Simulation summary

formula  space group  theory  nearest neighbours (Rh–Ga) [Å]  nearest neighbours (Rh–Rh) [Å]  nearest neighbours (Ti–Rh) [Å]
tetragonal Ga2Rh5Ti  I4/mmm  r²SCAN  2.56  2.71  2.71